DFT results

With SevenNet-l3i5+D3(BJ) (machine-learned potential), we obtain for Pb2TiSnO6 (P4/mmm, No. 123) a C44 of 84.05 GPa, a maximum zone-centre vibrational frequency of the computational cell of 759.7 cm-1, a Hill-averaged Poisson ratio of 0.277, a polycrystalline longitudinal sound velocity of 5.666 km/s, a S-wave velocity of the polycrystalline material of 3.145 km/s and a Debye characteristic temperature from elastic data of 443.0 K. Calculations on a sheet of Na2TcI6 (R-3, No. 148) (1 layer) with r²SCAN yield a theoretical band gap of 0.00 eV. With PBEsol+SOC, we obtain for Zr substituting for Yb in YbCr2Si2 (I4/mmm) (1 in 5) (remark: 4f moments left out) a near-Fermi-level density of states (DOS, window half-width ≈ 0.4 eV) of 0.833 states/eV per atom, a total spin magnetic moment of the cell of 3.154 μB, a largest local magnetic moment (spin contribution) of 0.384 μB and a largest orbital moment magnitude on any atom of 0.003 μB. Calculations on Cs substituting for Rb in Rb2HgSnTe4 (I-42m) (1 in 8) with GGA-PBEsol yield a substitution energy E_sub of -0.05 eV.